DFT results

At the r2SCAN+rVV10 level, CsKSSe₂Si (C2/m, no. 12) shows a hole mass (along b) of 3.1 m_e, a hole mass (at 11° from the normal to the bc plane) of 3.2 m_e and a hole mass (at 11° from c) of 5.6 m_e.